tetragonal CrPd2Ag (P4/mmm), at p = 4 GPa; PBEsol+SOC; magnetic moment: 0.84 μB/atom